Crystal; Space group; System; Functional; Remark; Result
Al3Sc; Pm-3m; L12 structure, in shear on (110) along [001], other stresses relaxed; r2SCAN meta-GGA; past the first instability in r2SCAN; "strain along the plane normal under 24.5% shear 3.3 %; strain along the plane normal under 28% shear 4.4 %; strain along the plane normal under 31.5% shear 5.9 %; strain along the plane normal under 35% shear 8.0 %; strain along the plane normal under 38.5% shear 11.2 %"
(CH3)2NNH2 adsorbed on N(CH3)2-precovered Mo(110) with 4.5 N(CH3)2 per nm²; -; 1.12 nm² cell; rev-vdW-DF2; "this method missed its lab check on clean surfaces; the layer rearranges into a higher form than its reference, and a lower one may exist"; "binding energy to the surface (negative if bound) -0.45 eV; shift in adsorption energy vs. the clean surface (positive if weaker) 1.33 eV"
single Cl atom adsorbed on monolayer 1T-ZrS2; -; -; rev-vdW-DF2; the same calculation in r2SCAN+rVV10 missed its lab check on barriers; surface migration energy by the hopping mechanism, easiest direction 0.362 eV
4H-SiC; -; manganese at the silicon position, 4H polytype, quasi-cubic (k) Si site, charge -1, 4 unpaired electrons, no free-carrier scattering, 1e20 defects/cm³, averaged over directions; PBEsol (partly with r²SCAN force constants) + T-matrix and Boltzmann transport; "the same calculation in r2SCAN missed its lab check on dopants that give free carriers; the defect's scattering is probably a little low; leaves out scattering by the defect's spin or reorientation; rough, as its electronic state depends on the k-points; rough, as an atom is too loosely held to be harmonic; sensitive to a small gap between the defect's levels"; "lattice contribution to thermal conductivity at 300 K including boundary scattering with Lb = 20 nm 21.6 W m⁻¹ K⁻¹; lattice contribution to thermal conductivity at 300 K including boundary scattering with Lb = 100 nm 40.2 W m⁻¹ K⁻¹; lattice contribution to thermal conductivity at 300 K including boundary scattering with Lb = 1000 nm 59.7 W m⁻¹ K⁻¹"
Si(100)-(2×1), with one H on each dimer atom; -; "band of the skeletal bend at CH bonded to two C and Hf (the 2nd highest in wavenumber of 3 such; 2 modes per cell) at the reacting site after the step Si-H* + Hf(MeCp)2Me(OMe) → Si-Hf(MeCp)2(OMe)* + CH4, 1.2 nm² cell"; DFT (PBEsol); "not checked against measurements; the product may have lower forms"; integrated IR absorption intensity per cell, polarised along the surface normal 0.1 km/mol
excess nitrogen atom in a-Ru72B28; -; in one cell, at the highest saddle of the easiest endless path, with nearby atoms B 1.57, Ru 2.01, Ru 2.01, Ru 2.02, Ru 2.04, Ru 2.49 Å away, without zero-point energy; RPBE on rescaled r²SCAN geometries; "not checked against measurements; an unconverged hop may be higher; for H in metallic glasses such barriers are mostly above the measured ones; a learned potential made the glass"; permeation activation energy (per atom, referenced to gas-phase N2) 2.13 eV
cristobalite-like GeSe2; I-42d; interstitial nickel; DD-RSH-CAM; -; "shortest Ni–Se bond length, q = +2 2.50 Å; shortest Ni–Se bond length, q = +1 2.48 Å; shortest Ni–Se bond length, q = -1 2.36 Å"
zinc-blende InP; F-43m; P on In's site next to P on In's site, charge -2, atom: In with 4 P at 2.51 to 2.60 Å, 4.1 Å from the defect; HSE06 ΔSCF on r²SCAN geometries; "such values missed their lab check, which had only other elements; one k-point can split like atoms by about 0.3 eV"; In 3d core-level shift relative to the perfect crystal -0.63 eV
CuAu-I ordered InGaAs2; P-4m2; Fe on Ga's site, net spin 5 μB at charge 0 and 4 μB at charge -1; DD-r²SCAN; such barriers missed their lab check, and real ones can be far lower; "electron capture barrier Eb (classical, CCD, initial charge state q = 0) 0.04 eV; non-radiative electron-capture barrier by Marcus theory, starting from charge state 0 0.04 eV; classical hole capture barrier at charge -1 from the configuration coordinate diagram 0.43 eV; Marcus hole-capture barrier, q = -1 0.40 eV"
rutile TiO2 with 1 Ti replaced by Ga and 1 by V in a supercell of 16 formula units; -; lowest arrangement found, stress-free, space group Cm, the ideal rutile cell's axes a ≤ b; DFT (PBEsol); the same calculation in PBEsol on the r2SCAN+rVV10 structure missed its lab check; "electronic dielectric constant along a 7.06; ε^∞_bb 7.06; ε∞ along c 8.34"
gas-phase abstraction Mo(PhEt)2 + OH → Mo(cyclo[C(CH2CH2)CHCHCHCHCH])(PhEt) + H2O; -; PhEt: ethylbenzene; r²SCAN-D4 on a saddle from the learned potential OrbMol-v2; "not checked against measurements; DFT didn't confirm this saddle"; E_elec(TS) − E_elec(separated reactants) on the doublet surface -53.4 kJ mol⁻¹
oxygen vacancy (V_O) close to the interface of indium-terminated InAs(001) with Al2O3; -; 0.4 Å into the amorphous Al2O3 from interface 1, the upper cation-terminated (001) face of InAs against Al2O3; HISS; "one site in one model; one charge is only metastable; includes a wider rearrangement of the stack; a lower structure may be missing; the same calculation in HSE06 missed its lab check"; "+2/+1 trap level above the InAs valence band edge 0.88 eV; +2/0 trap level above the InAs valence band edge 0.85 eV"
hexagonal La2O3; P-3m1; iron at the lanthanum position, charge 0, spin 5/2, about C3v symmetry, nucleus: La with 7 O at 2.33 to 2.74 Å, 3.36 Å from the atom with the most spin, mean of 3 alike; r²SCAN on HSE06 geometries; "hardly checked against measurements for such a metal; the isotropic part lacks core polarization"; "isotropic HFCC for lanthanum-139 6.54 MHz; lanthanum-139 axial hyperfine parameter b (with A∥ = a + 2b) 0.80 MHz"
stibnite Sb2S3; Pnma; interstitial copper, in the growth that favours it most, with chemical potentials relative to the elements of -0.26 eV for Cu; r²SCAN+rVV10 with HSE06 band edges; "a lower state may be missing; not checked against measurements"; "ΔEf(q = +3) with the Fermi energy at the VBM -0.76 eV; ΔEf(q = +2) with the Fermi energy at the VBM -0.51 eV; ΔEf(q = +1) with the Fermi energy at the VBM -0.56 eV; ΔEf(q = 0) with the Fermi energy at the VBM 1.21 eV; ΔEf(q = -1) with the Fermi energy at the VBM 2.23 eV; ΔEf(q = -2) with the Fermi energy at the VBM 4.14 eV"
shorted ferroelectric capacitor with P4mm PbTiO3(001) meeting the terminal Ni plane of NiAl(001) at both interfaces; -; 16 cation planes thick, ending in TiO2 below and PbO above, CsCl-type NiAl strained to fit the film, abrupt single-domain model, polarized toward the top interface, planes counted from the interface that the polarization points away from; r²SCAN+rVV10; not checked against measurements; "out-of-plane polar shift between the cation and anion sublattices at cation layer 7 0.31 Å; out-of-plane polar shift between the cation and anion sublattices at cation layer 8 0.42 Å; out-of-plane polar shift between the cation and anion sublattices at cation layer 9 0.31 Å; out-of-plane polar shift between the cation and anion sublattices at cation layer 10 0.42 Å; out-of-plane polar shift between the cation and anion sublattices at cation layer 11 0.31 Å; out-of-plane polar shift between the cation and anion sublattices at cation layer 12 0.42 Å"
gaseous As4; -; name: tetraarsenic; binary-encounter-Bethe (BEB) theory on G0W0 levels//ωB97X-D3(BJ); not checked against measurements; electron kinetic energy at the ionisation cross-section peak (E_peak) 50 eV
non-crystalline SrTiO3; -; reaction Ti-O + H2 → Ti-H + H-O of one molecule with one Ti-O bond, at one 1.8 Å bond picked as typical, with the attacked Ti bonded to 4 O, and the leaving O to 1 Ti and 4 Sr at angles of 83°, 86°, 106° and 120° to the bond, in the product; r²SCAN+rVV10; "a learned potential made the glass; other bonds change too; reducing the cations instead may be far more favourable; the attacked bond doesn't fully break"; "r(Ti_attacked–O_leaving) 2.03 Å; separation between the Ti under attack and the incoming molecule's attacking H 1.85 Å; interatomic distance between the reacting molecule's attacking H and the migrating H 3.37 Å; distance between the leaving-group oxygen and the transferring hydrogen 0.99 Å"
F-terminated monoclinic ZrO2(001) (7.5 bridging F/nm²); -; Cl atom (bonded to Zr of the surface) of reacted SiMe3Cl (split into C3H9Si (on O) and Cl (on Zr)), coverage 0.93 per nm²; r²SCAN on r²SCAN+rVV10 geometries; other products may be lower; "net Bader charge of the chlorine atom in the ground state -0.65 e; Bader atomic charge q(Cl) in the core-hole final state, hole charge counted 0.06 e; adsorbate Bader electron gain in the core-hole state (overstates charge transfer) 0.24"
the aqueous cleavage of the Si-N bond of SiF3-NHSiH3 (a cluster model of silicon nitride) by H3PO4 with H3O⁺; -; 3 further explicit waters, etchant at 1 mol/L, its parts already together, associative path; ωB97M-V/SMD//B3LYP-D4; "this method missed its lab check; in ωB97M-V/SMD it lies below a neighboring minimum, so is no barrier from that side"; relative Gibbs energy of TS1 (Si-O formation, 25 °C, separated reactants taken as zero) 33.2 kJ mol⁻¹
zinc-blende ZnS(110) at one H2S per top Zn, of which 1/3 have split into SH and H; -; "surface S atom (bonded to H and Zn; accepting an H bond from O, donating an H bond to S; 0.1 Å above the adsorbate-free surface's top heavy atom) beside reacted O3 (split into HO2 (with H from the slab, on S) and HOS (with SH from the slab, on Zn)), coverage 0.82 per nm²"; PBEsol ΔSCF on r²SCAN+rVV10 geometries; "its lab check passed, but had no case like this; the surface is metastable, as it has a lower form; other products may be lower"; "BE(S 2p3/2) relative to E_vac of the surface prior to adsorption (single-line experimental calibration) 166.45 eV; S 2p3/2 chemical shift referenced to the substrate's own S 2p3/2 line -0.03 eV"
protonolysis reaction WF6(g) + CH3SH(g) → W(CH3S)F5(g) + HF(g); -; -; transition-state theory with Eckart tunneling on r²SCAN-D4//ωB97X-D3(BJ); the same calculation in ωB97M-V missed its lab check on rates; "log10 of the bimolecular rate constant in cm³/(molecule·s) at 100 °C (high-pressure limit) -25.5; log10 of the bimolecular rate constant in cm³/(molecule·s) at 200 °C (high-pressure limit) -23.1; log10 of the bimolecular rate constant in cm³/(molecule·s) at 300 °C (high-pressure limit) -21.5; log10 of the bimolecular rate constant in cm³/(molecule·s) at 400 °C (high-pressure limit) -20.4"
bare RuAl (110) substrate; -; "C atom (in C10H9Co2O4; bonded to O and Co, and to 2 Ru and Al of the surface) of reacted dicobalt hexacarbonyl tert-butylacetylene (split into C10H9Co2O4 (on Al and Ru), 2 × CO (on Ru) and H (on Ru)), coverage 1.00 per nm²"; RPBE ΔSCF on r²SCAN+rVV10 geometries; "not checked against measurements; other products may be lower"; core-level C 1s binding-energy shift (relative to C bonded to O and Co in gaseous CCTBA, a mean over 6 such atoms, after adding the adsorbate-free surface's work function) -2.93 eV
HfZrO4; Pc; lanthanum at the hafnium position paired with fluorine at the oxygen position, polar orthorhombic phase, Hf and Zr in alternate (001) planes, charge +1, spin 1/2, on the O site with 1 Hf and 2 Zr at a mean 2.11 Å, about C1 symmetry, nucleus: La with 7 O at 2.29 to 2.98 Å and 1 F at 2.45 Å, part of the defect, 2.32 Å from the atom with the most spin; DD-PBE0 on HSE06 geometries; a lower, rearranged state exists; N↑ − N↓ in the atom's Voronoi cell 0.032 electrons
vacant O site near the junction of SiO2 with the (001) surface of Si; -; 1.1 Å into the amorphous SiO2 from interface 1; r2SCAN meta-GGA; "one site in one model; shallow levels aren't counted"; single stable charge state over the full range of EF in the Si gap 0.00 e